Simulation summary

r²SCAN run on alpha-GaN, Be_Ga–As_N (remark: As_N–Be_Ga can rearrange into a lower defect) finished: relative energy of the most stable configuration found at 3.23 Å separation (q = -1, closest pair set to zero) = 0.65 eV, relative energy of the most stable configuration found at 3.73 Å separation (q = -1, closest pair set to zero) = 0.52 eV, relative energy of the most stable configuration found at 3.74 Å separation (q = -1, closest pair set to zero) = 0.48 eV, relative energy of the most stable configuration found at 4.54 Å separation (q = -1, closest pair set to zero) = 0.35 eV
r²SCAN run on SnB₄O₇ (Pmn2₁), self-trapped hole (STH) finished: energy gain of the trapped state over the delocalized state = 0.60 eV, energy level above the valence band maximum = 1.81 eV, lattice distortion energy = 1.21 eV, migration barrier = 0.29 eV
r2SCAN+rVV10 with HSE06 band edges run on BiSiTe₃ (R-3), Br_Te, defect formation energy minimized over growth conditions finished: formation energy at the VBM for charge state +1 = 0.13 eV, formation energy at the VBM for charge state -1 = 2.18 eV
r2SCAN with HSE06 band edges run on LaCN₂Cl (P2₁/m), V_La, in equilibrium with the competing phases the host would decompose into finished: formation energy at the VBM for charge state +1 = 8.45 eV, formation energy at the VBM for charge state 0 = 9.71 eV, formation energy at the VBM for charge state -1 = 9.74 eV, formation energy at the VBM for charge state -2 = 10.69 eV, formation energy at the VBM for charge state -3 = 12.45 eV
r2SCAN+rVV10 run on SrBiSe2F (P4/nmm), (001) surface, ending in Se over Bi, from the bulk band edges finished: valence band maximum below the vacuum level = 5.6 eV
r²SCAN run on IrRhLaGe₂ (101) surface (P4/nmm), outermost layer half a plane of La, subsurface RhGe finished: electron work function = 3.3 eV
r²SCAN run on InAuO₂ (01-12) surface (R-3m), outermost layer O, subsurface AuIn finished: shift of the outer O atoms toward the vacuum, relative to the slab midplane = -0.04 angstrom
r²SCAN run on WLiSbO₆ (010) surface (Pbcn), outermost layer 2 O, subsurface Li finished: mean tensile surface stress (τ11 + τ22)/2 = 0.9 N/m
HSE06 run on CdZnSe2 (Cm), Li on Zn's site, site 2a at 0.75 0 0.24 finished: transition level ε(−/0) measured from the VBM = 0.06 eV, transition level ε(−/0) measured down from the CBM = 1.79 eV
r²SCAN run on Co₂Sc₃Ge₃ (100) surface (Cmcm), outermost layer Co2Sc3Ge3, subsurface Co2Sc3Ge3 finished: μ_loc (topmost Co atoms) = 1.63 μB
r2SCAN+rVV10 run on CrAsTe₄ (P2/m) finished: E_exf per unit area = 23.8 meV/Å², E_exf per atom = 111 meV per atom, exfoliation energy of the unrelaxed monolayer = 32.3 meV/Å², monolayer DOS at EF = 0.33 per eV per atom, work function of the layer = 5.25 eV
r2SCAN with HSE06 band edges run on TiMg₆O₈ (Fm-3m), Cl_O, 24e site (0.23, 0, 0) finished: emission linewidth at room temperature for hole capture by the 0 charge state = 0.75 eV
r²SCAN run on Sr2HfO4 (I41/acd) finished: computed smallest same-k valence-to-conduction gap with SOC = 4.65 eV
r2SCAN with HSE06 band edges run on orthorhombic Ag₂SnGeS₄ (Pmn2₁, no. 31), Dy replacing Sn, under the most favorable growth conditions for the defect (remark: further charges may be stable) finished: formation energy at the VBM for charge state +1 = 0.35 eV, formation energy at the VBM for charge state -1 = 3.06 eV
RPA+ on HSE06's orbitals run on wurtzite AlN, vacancy-mediated Y diffusion on the Al sublattice, charge state -3 (remark: this method missed its lab check) finished: energy barrier for diffusion within the (0 0 1) plane = 2.85 eV
r2SCAN with HSE06 band edges run on FeSbSe (P2₁/c), V_Sb, defect formation energy minimized over growth conditions (remark: further charges may be stable) finished: defect formation energy at mid-gap = 1.65 eV
HSE06 run on NiSi₃P₄ (001) surface (I-42m), outermost layer NiSi, subsurface 2 P, from the bulk band edges finished: valence band maximum below the vacuum level = 4.6 eV
r2SCAN with HSE06 band edges run on BaSi7P10 (P1), Si on P's site, site 1a at 0.92 0.64 0.17 (remark: further charges may be stable) finished: emission linewidth at room temperature for hole capture by the -1 charge state = 0.29 eV
HSE06 run on ZnCuYAs₂ (10-12) surface (P3m1), outermost layer As, subsurface YCu, from the bulk band edges finished: valence band maximum below the vacuum level = 4.1 eV
DD-RSH-CAM run on MgCdSe2 (P-4m2), In on Cd's site (remark: further charges may be stable) finished: transition level ε(0/+) measured from the VBM = 3.16 eV, transition level ε(0/+) measured down from the CBM = 0.04 eV
r²SCAN run on CuScZrS4 (Imma), (001) surface, ending in half a plane of Cu over Sc2S4 and, on the other side, ending in half a plane of Cu over Zr2S4 finished: mean surface energy γ = 0.68 J/m2, azimuthally averaged mean surface stress (tensile > 0) = 0.0 N/m
PBE0 run on rutile SnO2 (P42/mnm), Sn vacancy (remark: the host may rearrange around v_Sn(-1); v_Sn can rearrange into a lower defect) finished: transition level ε(3−/−) measured from the VBM = 2.65 eV
r2SCAN+rVV10 run on C₁₂H₁₀MgO₅S (C2/c), electron self-trapping (remark: the carrier may be free) finished: energy gain of the trapped state over the delocalized state = 0.25 eV, depth of the level below the bottom of the conduction band = 0.72 eV, lattice distortion energy = 0.47 eV
HSE06 run on BiSb₃S₆ (10-1) surface (P2₁/m), outermost layer S, subsurface Sb and S, from the bulk band edges finished: E_vac − E_CBM = 4.5 eV